{"formula": "hexagonal Ga4Nb5", "sg": "P63/mcm, No. 193", "xc": "r2SCAN meta-GGA", "rms displacement of Nb along c at 298 K [Å]": 0.067, "Nb RMS displacement ⊥ c at 298 K [Å]": 0.066, "rms displacement of Ga along c at 298 K [Å]": 0.077, "Ga RMS displacement ⊥ c at 298 K [Å]": 0.069}
{"formula": "scheelite-type AsO4Y", "xc": "r2SCAN meta-GGA", "rms displacement of Y along c at 298 K [Å]": 0.062, "Y RMS displacement ⊥ c at 298 K [Å]": 0.064, "rms displacement of As along c at 298 K [Å]": 0.062, "As RMS displacement ⊥ c at 298 K [Å]": 0.054, "rms displacement of O along c at 298 K [Å]": 0.077, "O RMS displacement ⊥ c at 298 K [Å]": 0.076}
{"formula": "ZnIn2Se4", "sg": "P-42m", "xc": "r²SCAN+rVV10", "rms displacement of Zn along c at 298 K [Å]": 0.117, "Zn RMS displacement ⊥ c at 298 K [Å]": 0.129, "rms displacement of In along c at 298 K [Å]": 0.119, "In RMS displacement ⊥ c at 298 K [Å]": 0.111, "rms displacement of Se along c at 298 K [Å]": 0.110, "Se RMS displacement ⊥ c at 298 K [Å]": 0.115}
{"formula": "monoclinic PtS4Sn", "sg": "P2/m, No. 10", "xc": "r²SCAN+rVV10", "√⟨u_a²⟩ of S at 298 K [Å]": 0.082, "root mean square displacement (RMSD) of S along the crystallographic b axis at 298 K [Å]": 0.081, "rms displacement of S along c at 298 K [Å]": 0.103}
{"formula": "monoclinic K2O6PV", "sg": "P21/c, No. 14", "xc": "r2SCAN meta-GGA", "√⟨u_a²⟩ of K at 298 K [Å]": 0.163, "root mean square displacement (RMSD) of K along the crystallographic b axis at 298 K [Å]": 0.157, "rms displacement of K along c at 298 K [Å]": 0.187, "√⟨u_a²⟩ of V at 298 K [Å]": 0.113, "root mean square displacement (RMSD) of V along the crystallographic b axis at 298 K [Å]": 0.130, "rms displacement of V along c at 298 K [Å]": 0.108}
{"formula": "tetragonal Ga2O6Sr3", "sg": "I4/mmm, No. 139", "xc": "r2SCAN meta-GGA", "rms displacement of Sr along c at 298 K [Å]": 0.071, "Sr RMS displacement ⊥ c at 298 K [Å]": 0.078, "rms displacement of Ga along c at 298 K [Å]": 0.063, "Ga RMS displacement ⊥ c at 298 K [Å]": 0.063, "rms displacement of O along c at 298 K [Å]": 0.090, "O RMS displacement ⊥ c at 298 K [Å]": 0.088}
{"formula": "tetragonal ordered MgSe0.5S0.5", "sg": "I-42d, No. 122", "xc": "r2SCAN meta-GGA", "rms displacement of Mg along c at 298 K [Å]": 0.115, "Mg RMS displacement ⊥ c at 298 K [Å]": 0.116, "rms displacement of Se along c at 298 K [Å]": 0.109, "Se RMS displacement ⊥ c at 298 K [Å]": 0.109, "rms displacement of S along c at 298 K [Å]": 0.105, "S RMS displacement ⊥ c at 298 K [Å]": 0.107}
{"formula": "monoclinic Ba5N5P", "sg": "C2/m, No. 12", "xc": "r2SCAN meta-GGA", "√⟨u_a²⟩ of Ba at 298 K [Å]": 0.098, "root mean square displacement (RMSD) of Ba along the crystallographic b axis at 298 K [Å]": 0.107, "rms displacement of Ba along c at 298 K [Å]": 0.107, "√⟨u_a²⟩ of P at 298 K [Å]": 0.078, "root mean square displacement (RMSD) of P along the crystallographic b axis at 298 K [Å]": 0.083, "rms displacement of P along c at 298 K [Å]": 0.102}
{"formula": "triclinic KC3O5N4H", "sg": "P-1, No. 2", "xc": "r2SCAN meta-GGA", "√⟨u_a²⟩ of K at 298 K [Å]": 0.173, "root mean square displacement (RMSD) of K along the crystallographic b axis at 298 K [Å]": 0.153, "rms displacement of K along c at 298 K [Å]": 0.175, "√⟨u_a²⟩ of C at 298 K [Å]": 0.168, "root mean square displacement (RMSD) of C along the crystallographic b axis at 298 K [Å]": 0.154, "rms displacement of C along c at 298 K [Å]": 0.168}
{"formula": "Mg6Ge2Si", "sg": "Immm", "xc": "r2SCAN meta-GGA", "√⟨u_a²⟩ of Si at 298 K [Å]": 0.085, "root mean square displacement (RMSD) of Si along the crystallographic b axis at 298 K [Å]": 0.084, "rms displacement of Si along c at 298 K [Å]": 0.082}
{"formula": "monoclinic IrLiO6Sr3", "sg": "C2/c, No. 15", "xc": "r2SCAN meta-GGA", "√⟨u_a²⟩ of Li at 298 K [Å]": 0.132, "root mean square displacement (RMSD) of Li along the crystallographic b axis at 298 K [Å]": 0.145, "rms displacement of Li along c at 298 K [Å]": 0.151, "√⟨u_a²⟩ of Sr at 298 K [Å]": 0.078, "root mean square displacement (RMSD) of Sr along the crystallographic b axis at 298 K [Å]": 0.077, "rms displacement of Sr along c at 298 K [Å]": 0.076}
{"formula": "monoclinic Ca6Te5", "sg": "C2/m, No. 12", "xc": "r²SCAN+rVV10", "√⟨u_a²⟩ of Ca at 298 K [Å]": 0.120, "root mean square displacement (RMSD) of Ca along the crystallographic b axis at 298 K [Å]": 0.119, "rms displacement of Ca along c at 298 K [Å]": 0.121, "√⟨u_a²⟩ of Te at 298 K [Å]": 0.105, "root mean square displacement (RMSD) of Te along the crystallographic b axis at 298 K [Å]": 0.105, "rms displacement of Te along c at 298 K [Å]": 0.106}
{"formula": "SrMn2P2", "sg": "I4/mmm", "xc": "r2SCAN meta-GGA", "rms displacement of Sr along c at 298 K [Å]": 0.117, "Sr RMS displacement ⊥ c at 298 K [Å]": 0.112, "rms displacement of Mn along c at 298 K [Å]": 0.108, "Mn RMS displacement ⊥ c at 298 K [Å]": 0.084, "rms displacement of P along c at 298 K [Å]": 0.097, "P RMS displacement ⊥ c at 298 K [Å]": 0.091}
{"formula": "orthorhombic B5CuO10Tb", "sg": "Ibam, No. 72", "xc": "r2SCAN meta-GGA", "√⟨u_a²⟩ of Tb at 298 K [Å]": 0.079, "root mean square displacement (RMSD) of Tb along the crystallographic b axis at 298 K [Å]": 0.069, "rms displacement of Tb along c at 298 K [Å]": 0.054, "√⟨u_a²⟩ of Cu at 298 K [Å]": 0.103, "root mean square displacement (RMSD) of Cu along the crystallographic b axis at 298 K [Å]": 0.065, "rms displacement of Cu along c at 298 K [Å]": 0.061}
{"formula": "monoclinic In2O5Sr2", "sg": "C2/m, No. 12", "xc": "r2SCAN meta-GGA", "√⟨u_a²⟩ of Sr at 298 K [Å]": 0.079, "root mean square displacement (RMSD) of Sr along the crystallographic b axis at 298 K [Å]": 0.079, "rms displacement of Sr along c at 298 K [Å]": 0.087, "√⟨u_a²⟩ of In at 298 K [Å]": 0.070, "root mean square displacement (RMSD) of In along the crystallographic b axis at 298 K [Å]": 0.064, "rms displacement of In along c at 298 K [Å]": 0.071}
{"formula": "orthorhombic BeF4Rb2", "sg": "Pnma, No. 62", "xc": "r2SCAN meta-GGA", "√⟨u_a²⟩ of F at 298 K [Å]": 0.142, "root mean square displacement (RMSD) of F along the crystallographic b axis at 298 K [Å]": 0.155, "rms displacement of F along c at 298 K [Å]": 0.153}
{"formula": "orthorhombic CsTe3TmZn", "sg": "Cmcm, No. 63", "xc": "r²SCAN+rVV10", "√⟨u_a²⟩ of Zn at 298 K [Å]": 0.127, "root mean square displacement (RMSD) of Zn along the crystallographic b axis at 298 K [Å]": 0.146, "rms displacement of Zn along c at 298 K [Å]": 0.116, "√⟨u_a²⟩ of Te at 298 K [Å]": 0.109, "root mean square displacement (RMSD) of Te along the crystallographic b axis at 298 K [Å]": 0.120, "rms displacement of Te along c at 298 K [Å]": 0.110}
{"formula": "triclinic CaNiO7P2", "sg": "P-1, No. 2", "xc": "r²SCAN+U", "√⟨u_a²⟩ of P at 298 K [Å]": 0.067, "root mean square displacement (RMSD) of P along the crystallographic b axis at 298 K [Å]": 0.065, "rms displacement of P along c at 298 K [Å]": 0.071, "√⟨u_a²⟩ of O at 298 K [Å]": 0.089, "root mean square displacement (RMSD) of O along the crystallographic b axis at 298 K [Å]": 0.087, "rms displacement of O along c at 298 K [Å]": 0.096}
{"formula": "tetragonal B2GaMg2Rh5", "sg": "P4/mbm, No. 127", "xc": "r2SCAN meta-GGA", "rms displacement of B along c at 298 K [Å]": 0.067, "B RMS displacement ⊥ c at 298 K [Å]": 0.078}
{"formula": "monoclinic Cr3NaO8", "sg": "C2/m, No. 12", "xc": "r²SCAN+U", "√⟨u_a²⟩ of O at 298 K [Å]": 0.117, "root mean square displacement (RMSD) of O along the crystallographic b axis at 298 K [Å]": 0.107, "rms displacement of O along c at 298 K [Å]": 0.115}
{"formula": "orthorhombic GdIS", "sg": "Pmmn, No. 59", "xc": "r²SCAN+rVV10", "√⟨u_a²⟩ of Gd at 298 K [Å]": 0.092, "root mean square displacement (RMSD) of Gd along the crystallographic b axis at 298 K [Å]": 0.091, "rms displacement of Gd along c at 298 K [Å]": 0.140, "√⟨u_a²⟩ of S at 298 K [Å]": 0.099, "root mean square displacement (RMSD) of S along the crystallographic b axis at 298 K [Å]": 0.083, "rms displacement of S along c at 298 K [Å]": 0.143}
{"formula": "rhombohedral MoO12Sc6", "sg": "R-3, No. 148", "xc": "r2SCAN meta-GGA", "rms displacement of Sc along c at 298 K [Å]": 0.069, "Sc RMS displacement ⊥ c at 298 K [Å]": 0.074, "rms displacement of Mo along c at 298 K [Å]": 0.058, "Mo RMS displacement ⊥ c at 298 K [Å]": 0.058, "rms displacement of O along c at 298 K [Å]": 0.076, "O RMS displacement ⊥ c at 298 K [Å]": 0.083}
{"formula": "C8H10Mn3N8O10", "sg": "P21/c", "xc": "r²SCAN+rVV10", "√⟨u_a²⟩ of H at 298 K [Å]": 0.221, "root mean square displacement (RMSD) of H along the crystallographic b axis at 298 K [Å]": 0.209, "rms displacement of H along c at 298 K [Å]": 0.211}
{"formula": "orthorhombic AsO5Sb", "sg": "P212121, No. 19", "xc": "r2SCAN meta-GGA", "√⟨u_a²⟩ of Sb at 298 K [Å]": 0.059, "root mean square displacement (RMSD) of Sb along the crystallographic b axis at 298 K [Å]": 0.068, "rms displacement of Sb along c at 298 K [Å]": 0.066, "√⟨u_a²⟩ of As at 298 K [Å]": 0.065, "root mean square displacement (RMSD) of As along the crystallographic b axis at 298 K [Å]": 0.074, "rms displacement of As along c at 298 K [Å]": 0.072}